First-principles data

With DFT (PBE), we obtain for Al<sub>4</sub>BaSi<sub>3</sub> (space group P4/mmm, No. 123) a formation energy per atom of -0.11 eV atom⁻¹.